DFT results

Crystal, Case, Method, Remark, Result
a-In-Ga-O (cation ratio In:Ga = 2:1), "O atom (bonded to 2 In and 1 Ga; 2.93 Å from the defect) at interstitial H (charge -1; as H on metal; nearest metals In at 1.9 Å, Ga at 2.4 Å, In at 2.6 Å, Ga at 2.9 Å and In at 3.0 Å)", r2SCAN, "not checked against measurements; a learned potential made the glass; usually not the lowest form at this charge; without the cell's charged background, about 0.2 eV higher per unit of positive charge; with the core hole its sign may differ", O 1s BE shift (initial state only) vs. mean O BE of the defect-free film 0.04 eV; initial-state ΔBE(O 1s) vs. the same atom without the defect -0.03 eV
amorphous SiO2 with 4.1 OH per 100 Å² of surface, "reaction [C2H2O2]H* + RuO4 → [C2H2O2]ORuO2(OH)* at a full inhibitor layer of acetic acid (bound by AcOH + OH* → C2H3O2* + H2O; 3.4 per nm²), less one molecule per cell,, 1.45 nm² of surface per supercell", HSE06-D3(BJ)//r²SCAN+rVV10, not checked against measurements; its electronic state is in doubt; one patch of a glass that a learned potential made; the slab has a lower form, TS energy relative to separated reactants 0.82 eV; activation barrier from the adsorbed state 1.36 eV
elementary step c-[BBB]* → BBB* on Ru(10-15), -, harmonic transition-state theory on r²SCAN+rVV10//rev-vdW-DF2, the same calculation in rev-vdW-DF2 missed its lab check on barriers, "log10 of the rate constant of the forward reaction in s⁻¹ at 200 °C 10.5; log10 of the rate constant of the forward reaction in s⁻¹ at 300 °C 11.0; log10 of the rate constant of the forward reaction in s⁻¹ at 400 °C 11.3; log10 kb(300 °C) in s⁻¹, backward reaction 5.6"
a-ZrO2/a-SiO2 stack, model's 2 O atoms bonded to two Si and one Zr in the amorphous SiO2 in a stack, PBEsol on HSE06 geometries, atoms' shifts narrowly missed their lab check; one small model of the interface; includes this model's interface dipole, "mean initial-state O 1s binding energy shift relative to the average in the amorphous ZrO2 interior 0.95 eV; lower end of the range of initial-state O 1s binding energy shifts from the average line inside the amorphous ZrO2 0.82 eV; maximum initial-state O 1s XPS chemical shift, measured from the mean peak position inside the amorphous ZrO2 1.07 eV"
"fluorinated alpha-Al2O3(0001), 10.2 F/nm²", "reaction Al(acac)2* + F* + Sn(acac)2(g) → Al(acac)3* + SnF(acac)(g) at a top Al atom (originally bonded to 3 F and 3 O), rebuilt surface geometry, in-plane cell area 1.37 nm²", rev-vdW-DF2//r²SCAN+rVV10, "not checked against measurements; a state may be metastable; crowded by its periodic images; the starting site has a lower form; the surface has many rebuilt forms, and lower ones may exist", reaction energy of the ligand's uptake 0.03 eV
gaseous Mo(CO)2(N2), name: dicarbonyl(dinitrogen)molybdenum, binary-encounter-Bethe (BEB) theory on Hartree-Fock orbitals with an ωB97M-V threshold, not checked against measurements; Hartree-Fock's electronic state may differ from DFT's, total electron-impact ionization cross section at 8 eV 0.0896 Å²; total electron-impact ionization cross section at 10 eV 1.10 Å²; total electron-impact ionization cross section at 12 eV 2.11 Å²; total electron-impact ionization cross section at 15 eV 3.35 Å²; total electron-impact ionization cross section at 20 eV 5.74 Å²; total electron-impact ionization cross section at 30 eV 9.84 Å²
"amorphous HfO2 with 6.7 OH per nm², carrying the product of O-H* + Ru(EtCp)2 → O-Ru(EtCp)* + EtCpH", "reaction Ru(EtCp)* + H2 → RuH(EtCp)* + H* (with that H on an atom that held the fragment), 1.19 nm² cell", r²SCAN+rVV10, one patch of a glass that a learned potential made; the reference surface relaxed to a lower form, newly formed H-O bond length in the product 1.03 Å; newly formed Ru-H bond length in the product 1.69 Å
PhSH adsorbed on bare RuO2(110), "coverage 0.85 × 10¹⁴ cm⁻², molecular state", vdW-DF2, "at best metastable, as a reacted form is lower in r2SCAN+rVV10", "min. d(S–Ru), adsorbate S to surface Ru 2.56 Å"